Computed values

DFT-PBE gives ZrTiO4 (Pmn2_1, No. 31) (-1.5% (001) biaxial strain, out-of-plane dimension fixed) (remark: doubtful) a mean electron effective mass of 1.47 electron masses.
DFT (LDA) predicts that MgZn (P6_3/mmc, No. 194) has a density of states within about 0.4 eV of the Fermi level of 0.314 states/eV per atom.
DFT-PBEsol predicts that In2Ga3P2As3 (Cm, No. 8) has a shortest distance from In to its first shell of neighbours of 2.534 Å and a longest distance from In to its first shell of neighbours of 2.624 Å.
DFT-PBEsol gives Be2ZnF6 (C222) a formation energy of -2.89 eV per atom.